First-principles data

crystal  symmetry  functional  polycrystalline longitudinal sound velocity [km s⁻¹]  isotropic aggregate V_S [km s⁻¹]  Debye temperature from elastic constants [K]
Au2Ga2Se3S  Cm, No. 8  PBEsol  2.561  1.209  138.3
KBaHgBi  F-43m, No. 216  PET-MAD-S 1.6 (machine-learned potential)  2.524  1.475  145.2
Nb3Ru  Fm-3m  PET-OMAD-S (machine-learned potential)  5.577  2.793  368.2
Y2Cu3Al  Cm  PBEsol  4.561  2.134  273.3
CsRb3Pb4I12  Pm, No. 6  PBEsol  2.025  1.082  103.2
Ti6In2N  Fm-3m, No. 225  PET-OMAD-S (machine-learned potential)  5.531  2.806  374.2
Y4N2BrCl5  Cm, No. 8  PBEsol  3.579  2.156  250.8
Pd7Al  Fm-3m  GFN1-xTB (tight binding)  4.027  1.421  193.2
ordered W0.75Mo0.25Ta2  Immm, No. 71  PBEsol  4.419  2.059  269.3
Sc2CuAgSe4  Cm  PBEsol  4.030  2.141  257.4
TiRu6Rh  Fm-3m, No. 225  PET-OMat-S (machine-learned potential)  6.142  3.339  459.8
Sc2CuRh3Si4  C222, No. 21  PBEsol  6.442  3.394  458.2
ZrTiNbN3  Imm2, No. 44  PBEsol  8.411  4.744  716.1
half-Heusler TiIrSb  -  PET-OMAD-S (machine-learned potential)  4.762  2.072  260.7
Hf4BN  Cmmm, No. 65  PBEsol  4.779  2.601  341.2
GaAlB2As4  Pm, No. 6  PBEsol  5.993  3.579  449.9
WMn2Pt  P4/mmm, No. 123  PBEsol  5.617  3.156  445.5
GaAlIn2As2PSb  Pm, No. 6  PBEsol  4.459  2.446  273.3
LiNbRhIn  F-43m  PET-MAD-S 1.6+D3(BJ) (machine-learned potential)  5.161  2.657  355.3
BaSr2CaTe4  Cmmm, No. 65  PBEsol  3.603  2.068  206.6
YNbAl4  F-43m  MACE-MPA-0 (machine-learned potential)  7.152  4.181  528.5
ScTiMn4  F-43m, No. 216  SevenNet-0 (machine-learned potential)  5.980  2.369  336.7
ZrCr2Mn  F-43m  MACE-MPA-0 (machine-learned potential)  5.058  2.377  329.7
SrCa3Rh4Sn4  I4mm, No. 107  PBEsol  3.913  2.148  249.9